Computed values

At the optB88-vdW//rev-vdW-DF2 level, the surface reaction cyclo[C(C(CH)(CH3))CHCHC(CH3)CHCH](a) → cyclo[C(C(CH)(CH3))CHCHC(CH2)CHCH](a) + H(a) on the Ru(10-11) facet (remark: not checked against measurements) shows a reaction energy (each species adsorbed separately) of -0.38 eV.

According to r2SCAN+rVV10, the reaction O-H* + Mo(C6H6)2 → O-Mo(C6H6)(C6H6·H)* on amorphous SiO2 surface bearing 4.1 OH groups per nm² (1.45 nm² cell) (remark: not checked against measurements; a structure isn't fully relaxed; one patch of a glass that a learned potential made; the slab has a lower form) has a reaction energy (from the separated reactants to the adsorbed products, with the surface annealed) of -1.01 eV.